Computed values

Q: What does rev-vdW-DF2//r²SCAN+rVV10 give for the reaction HfCl4 → HfCl3* + Cl* at a full inhibitor layer of (dimethylamino)trimethylsilane (bound by SiMe3(NMe2) → SiC5H14N* + ½ H2; 2.2 per nm²) on bare Ru(10-10) (0.92 nm² cell) (remark: not checked against measurements; its electronic state is in doubt; r2SCAN+rVV10's magnetism here may be an artefact)?
A: The energy of the adsorbed products relative to the separated reactants is -1.86 eV.

Task: estimate the r²SCAN+rVV10 result for the reaction [C4H9S]* + MoCl5 → Cl* + [C4H9S]MoCl4 at a full inhibitor layer of butanethiol (bound by BuSH + NH2* → C4H9S* + NH3; 3.4 per nm²) on Si(100)-(2×1), with one NH2 and one H on each dimer, and every NH2 on the same side of the row (1.18 nm² cell) (remark: not checked against measurements).
Answer: energy of the adsorbed products relative to the separated reactants -1.07 eV and reaction energy between isolated reactants and isolated products -0.37 eV

Q: What does rev-vdW-DF2//r²SCAN+rVV10 give for the reaction [C4H9O3P]H* + Hf(NMe2)4 → [C4H9O3P]Hf(NMe2)3* + HNMe2 (Hf(NMe2)4 = tetrakis(dimethylamido)hafnium) at a full inhibitor layer of butylphosphonic acid (bound by BuPO3H2 + OH* → PC4H10O3* + H2O; 3.4 per nm²), less one molecule per cell, on a-MoO3 with 4.1 OH/nm² (Mo native oxide model) (1.46 nm² of surface per supercell) (remark: not checked against measurements; may be too low, as electrons probably enter the slab's coarsely sampled conduction band; one patch of a glass that a learned potential made; the reference layer relaxed to a lower form)?
A: The energy of the adsorbed products relative to the separated reactants is -2.84 eV.

Q: What does r²SCAN+rVV10 give for the reaction [C2H3O2]* + MoO2Cl2 → Cl* + [C2H3O2]MoO2Cl* at a full inhibitor layer of acetic acid (bound by AcOH → C2H3O2* + ½ H2; 5.2 per nm²) on bare cubic TaN(100), distorted (1.54 nm² cell) (remark: not checked against measurements; in the adsorbed product the ligand only bridges to the surface; its electronic state is in doubt; the ideal slab's distortion is peculiar to this cell)?
A: The energy of the adsorbed products relative to the separated reactants is -0.73 eV.

Q: What does r²SCAN+rVV10 give for the reaction [C4H9S]* + SiH2I2 → I* + [C4H9S]SiH2I* at a full inhibitor layer of butanethiol (bound by BuSH → C4H9S* + ½ H2; 6.1 per nm²), less one molecule per cell, on clean tungsten (110) surface (1.48 nm² of surface per supercell) (remark: not checked against measurements; a product has no bond to the surface, and might desorb; other bonds change too; the reference layer relaxed to a lower form)?
A: The energy of the adsorbed products relative to the separated reactants is -2.88 eV and the reaction energy between isolated reactants and isolated products is 0.61 eV.

Task: estimate the rev-vdW-DF2//r²SCAN+rVV10 result for the reaction Co(C5H5)(CO)* + H2 → Co(C5H5)(CO)(H2) (which leaves the surface, with the co-reactant's H-H bond parted) on amorphous Si3N4 with 4.3 NH2 and 4.3 NH per nm², carrying the product of CoCp(CO)2 → Co(C5H5)(CO)* + CO (1.16 nm² of surface per supercell) (remark: not checked against measurements; a structure isn't fully relaxed; its edge-sharing tetrahedra may be unusually reactive; one patch of a glass that a learned potential made; the precursor's own reaction is doubtful; the slab has a lower form).
Answer: energy of the adsorbed products relative to the separated reactants -0.14 eV, reaction energy between isolated reactants and isolated products 0.34 eV and energy cost of desorbing the volatile by-product 0.48 eV

Task: estimate the optB88-vdW//r²SCAN+rVV10 result for the reaction LaCp3 → La(C5H5)2* + C5H5* (LaCp3 = tris(cyclopentadienyl)lanthanum) on OH-terminated amorphous HfO2 (6.7 OH nm⁻²) (1.19 nm² of surface per supercell) (remark: not checked against measurements; one patch of a glass that a learned potential made).
Answer: reaction energy before product desorption, relative to the separated reactants, with the surface annealed -1.47 eV

Q: What does optB88-vdW//r²SCAN+rVV10 give for the reaction [C2H5O]* + MoCl5 → Cl* + [C2H5O]MoCl4* at a full inhibitor layer of ethanol (bound by EtOH → C2H5O* + ½ H2; 5.4 per nm²) on clean cobalt (0001) surface (1.47 nm² of surface per supercell) (remark: not checked against measurements; its electronic state is in doubt)?
A: The energy of the adsorbed products relative to the separated reactants is -1.19 eV.